First-principles data

formula & space group & system & method & remark & result \\
\hline
amorphous InGaZnO4 & - & In atom (bonded to 5 O; 2.78 Å from the defect) at interstitial H (charge -1; as H on metal; nearest metals Zn at 1.7 Å, In at 1.8 Å, Zn at 2.8 Å, In at 2.8 Å and Ga at 2.9 Å) & r2SCAN & such values missed their lab check, which had only other elements; a learned potential made the glass; usually not the lowest form at this charge & ¹¹⁵In nuclear quadrupole coupling constant (C_Q) 247 MHz; EFG asymmetry parameter η 0.63 \\
amorphous InGaZnO_x (In/Ga/Zn molar ratio 5/1/6) & - & Zn atom (neighbours O at 1.97, 1.97, 1.98 and 2.11 Å; nearest metal Zn at 2.79 Å; 2.51 Å from the defect) at an O vacancy (charge +2; the missing O was bonded to 1 In and 3 Zn; nearest metals Zn at 1.8 Å, Zn at 2.4 Å, Zn at 2.5 Å, Zn at 2.9 Å and In at 3.2 Å) & HSE06 ΔSCF on r2SCAN geometries & not checked against measurements; a learned potential made the glass; without the cell's charged background, about 0.2 eV higher per unit of positive charge & Zn 2p XPS binding energy shift vs. the mean over Zn atoms in the defect-free film 0.02 eV \\
Al & Fm$\bar{3}$m & Sb on Al's site at the intrinsic stacking fault on (111), referenced to the corresponding site in the bulk crystal & r2SCAN (VASP) & not checked against measurements & relative energy of the site with local hexagonal stacking at a distance of 1.2 Å from the middle of the fault -0.116 eV; E$_{site}$ at d = 3.5 Å from the fault center (cubic layer) -0.016 eV; E$_{site}$ at d = 5.8 Å from the fault center (cubic layer) -0.022 eV; E$_{site}$ at d = 10.4 Å from the fault center (cubic layer) 0.007 eV \\
amorphous InGaZnO_x (In/Ga/Zn molar ratio 1/1/4) & - & O atom (bonded to 1 In and 3 Zn; 3.03 Å from the defect) at an O vacancy (charge +2; the missing O was bonded to 1 Ga and 3 Zn; nearest metals Zn at 1.8 Å, Zn at 2.3 Å, Zn at 2.3 Å, Ga at 2.3 Å and Ga at 3.2 Å) & LAK on r2SCAN geometries & such values missed their lab check; a learned potential made the glass; includes a lasting rearrangement of the glass & C_Q (e²qQ/h) of ¹⁷O 3.57 MHz \\
amorphous InGaZnO_x (In/Ga/Zn molar ratio 4/2/3) & - & O atom (bonded to 1 In and 2 Zn; 2.86 Å from the defect) at an O vacancy holding two H (charge 0; as two H on metals; the missing O was bonded to 3 In; nearest metals In at 2.0 Å, In at 2.2 Å, In at 2.3 Å, Ga at 3.0 Å and Zn at 3.1 Å) & r2SCAN & such values missed their lab check; a learned potential made the glass & C_Q (e²qQ/h) of ¹⁷O 4.40 MHz; EFG asymmetry parameter η 0.48 \\
GaN & - & Li incorporated on the Ga sublattice next to H in an interstitial position, spin state with total moment 2 μB for defect charge +1 and 1 μB for defect charge 0 & HSE06 & such energies were too low in their lab check & vertical transition energy for radiative electron capture, initial charge state +1 2.49 eV; vertical valence-band-to-defect transition energy, initial charge +1 0.72 eV \\
anatase TiO2 with 1 La for Ti and 1 F for O in 8 formula units & - & lowest arrangement found, stress-free, space group Cm, the ideal anatase cell's axes a ≤ b, single domain at 0 K and fixed strain & r2SCAN+rVV10 with PBEsol's Born charges and ε∞ & this method missed its lab check; a very soft mode makes the permittivity uncertain along one axis; functionals give different space groups; the cell is polar, so this may be a frozen ferroelectric's response & static relative permittivity ε$_{r}$ (lowest principal value) 26.1; intermediate principal value of the static permittivity tensor 35.5; largest principal zero-frequency dielectric constant 177 \\
product complex of the gas-phase reaction Al(CH3CH(CH3)O)(CH3)2 + Si(OCH3)(OSiH3)3 → Al(OSi(OSiH3)3)(CH3)2 + CH3CH(CH3)OCH3 & - & singlet; second reactant: a molecular model of a methoxy group; surface modeled: silica & ωB97X-D3(BJ) & - & entropy relative to the separated reactants at 298 K and 1 bar -241.8 J/(mol K); total Hirshfeld charge of the reactant 1 fragment 0.18 e \\
α-cristobalite SiO$_{2}$(101) with 4.9 Q³ silanols/nm² & - & Hf atom (bonded to 4 F, and to 2 O of the surface) of intact adsorbed HfF4, adsorption density 0.61 nm⁻² & r2SCAN+rVV10 & - & d$_{min}$(Hf–F) 1.89 Å; largest bonded Hf–F distance 1.97 Å; smallest r(Hf–O) to a substrate atom 2.36 Å; d$_{max}$(Hf–O_surf) 2.37 Å; Δz above the uppermost heavy atom of the adsorbate-free surface 1.5 Å \\
SiHI$_{3}$_ads → SiHI$_{2}$_ads + I_ads on silicon-terminated NbSi$_{2}$(10$\bar{1}$2) & - & - & rev-vdW-DF2 & not checked against measurements; an adsorbate has partly split & ΔE$_{r}$ (each adsorbed species calculated separately) -0.62 eV \\
RhSi & Pnma & C in an interstitial position & r2SCAN & another form has nearly the same energy & ΔV$_{rel}$, 192-site supercell 9.9 Å³; separation between the defect atom and its nearest Si neighbour 1.85 Å; Bader charge of the C defect atom -2.09 e \\
the gas-phase reaction SiH2Me2 + H2O → SiH2Me(OH) + CH4 & - & - & r2SCAN-D4//PBE0-D3(BJ) & - & ΔH(298 K) of reaction -96.6 kJ mol⁻¹ \\
tetragonal (P42/nmc) Hf$_{0.5}$Zr$_{0.5}$O$_{2}$ doped with Ge on 6.25% of the cation sites, plus uncompensated vacancies on 3.12% of the O sites & - & σ = 0, single SQS configuration, Hf$_{15}$Zr$_{15}$Ge$_{2}$O$_{62}$ & r2SCAN+rVV10 & - & volumetric mass density 8.090 g/cm³ \\
bare Cu(111) surface & - & ordered monolayer of the thiol C11H24OS (R-SH → RS* + ½ H2, R = 11-hydroxyundecyl), 5.21 × 10¹⁴ molecules/cm², 2 per cell & rev-vdW-DF2 & not checked against measurements & WF of the uncoated surface 5.07 eV \\
an antiparallel bilayer of ZrSe2 in AbC AcB stacking & - & sites lettered from the bottom, anions in capitals, in an applied vertical field D/ε0, positive upward, atoms held fixed, steps are vacuum above minus below, without the applied field's own drop & HSE06 on r2SCAN+rVV10 geometries & not checked against measurements & Δφ (D/ε$_{0}$ = -2 V/nm) -1994.6 mV; Δφ (D/ε$_{0}$ = 0 V/nm) 55.4 mV; Δφ (D/ε$_{0}$ = 2 V/nm) 2106.2 mV \\
polar orthorhombic HfO$_{2}$ (space group 29) with cation-site Mg at 3.12% and compensating O vacancies on 1.56% of the O sublattice & - & Hf$_{31}$MgO$_{63}$ SQS (one configuration), (111) film, in-plane strain -1% biaxial, single domain, long axis labelled 1, polarization axis labelled 3 with its sense taken from the fluorite parent & r2SCAN+rVV10 & not checked against measurements & elastic modulus C11 418 GPa; elastic modulus C22 412 GPa; elastic modulus C33 406 GPa; elastic modulus C23 138 GPa; elastic modulus C13 129 GPa; elastic modulus C12 165 GPa \\